{"formula": "YNiSb", "sg": "P6_3/mmc", "case": "same cell size and shape as YNiAs", "xc": "PBEsol+DMFT", "computed bandgap [eV]": 0.0}
{"formula": "TaCo2", "sg": "Cmmm", "xc": "DFT-PBEsol", "lowest Γ-point phonon frequency excluding acoustic modes (imaginary reported as negative) [cm-1]": 100.3}
{"formula": "HfZrB2", "sg": "Amm2", "xc": "BEEF-vdW", "DOS near E_F (about ±0.4 eV) [states/eV per atom]": 0.600, "HfB–ZrB mixing energy (Cmcm endmembers as reference) [meV per atom]": 3.181}
{"formula": "GaAlSSe2", "sg": "Cc", "case": "(001) biaxial strain, ε = -1.5%", "xc": "DFT (LDA)", "energy difference ΔE with respect to the unstrained lattice [meV per atom]": 3.420, "half-trace of the in-plane stress tensor (compression negative) [GPa]": -1.573}
{"formula": "ZnN6", "sg": "P2_1/c", "case": "(001) biaxial strain, ε = +2%", "xc": "rVV10", "V/N [A^3/atom]": 14}
{"formula": "Ca4Ir2PdPtZn2", "sg": "Cm", "xc": "optB88-vdW", "remark": "doubtful: it includes the strain energy of another functional's geometry", "E_form [eV per atom]": -0.7}
{"formula": "BeZnGe2As4", "sg": "I-4", "xc": "DFT-PBEsol", "C13 [GPa]": 49.75, "C33 [GPa]": 117.0, "C44 [GPa]": 58.29, "ν (Hill average)": 0.235, "longitudinal acoustic velocity (polycrystalline average) [km s⁻¹]": 5.088, "shear sound speed (polycrystalline) [km s⁻¹]": 2.994}
{"formula": "InSiP", "sg": "R3m", "xc": "DFT-PBEsol", "C13 [GPa]": 36.70, "C33 [GPa]": 158.1, "C44 [GPa]": 32.61, "ν (Hill average)": 0.269, "empirical Vickers hardness estimate [GPa]": 5.948, "longitudinal acoustic velocity (polycrystalline average) [km s⁻¹]": 5.513}
{"formula": "Cd3Zn3S2Te4", "sg": "Cm", "xc": "DFT (r2SCAN)", "remark": "without LO-TO splitting", "highest optical phonon frequency at Γ [cm-1]": 277}
{"formula": "LaRh2Pt3", "sg": "Cmmm", "xc": "MACE-MPA-0 (machine-learned potential)", "bulk modulus B [GPa]": 181}
{"formula": "CsK2AsO4", "sg": "I-42m", "case": "pressurized to 5 GPa", "xc": "MACE-MPA-0 (machine-learned potential)", "V/N [A^3/atom]": 19}
{"formula": "ZrSi7", "sg": "Fm-3m", "xc": "HSEsol", "V/N [A^3/atom]": 15}
{"formula": "CaCuF6", "sg": "R-3", "case": "(0001) biaxial strain, ε = -1.6%", "xc": "DFT-PBEsol", "remark": "doubtful: the average over energy may be far from the value at the Fermi level itself, and can even change the other way", "DOS near E_F (about ±0.2 eV) [states/eV per atom]": 0.651}
{"formula": "MgAs2O6", "sg": "C2/m", "case": "same cell size and shape as MgV2O6", "xc": "DFT (r2SCAN)", "ε(0)": 10}
{"formula": "CsNa2Sb", "sg": "Fm-3m", "xc": "AM05", "hole effective mass (harmonic mean over directions) [mₑ]": 0.199, "G_H [GPa]": 8.31, "Young's modulus (Voigt–Reuss–Hill average) [GPa]": 21.53, "C11 [GPa]": 35.64, "C12 [GPa]": 8.47}
{"formula": "ScAl3Ir4", "sg": "Im-3m", "xc": "DFT-PBEsol", "E_form [eV per atom]": -1.0}